Formula, Space group, Functional, Theoretical bandgap [eV]
YAgTe₂, P4̄2₁m, HSE06@PBE, 1.6